DFT results

Task: estimate the HISS result for BiLa₄SbO₄ (Cmmm).
Answer: volume per atom 23.2 Å3/atom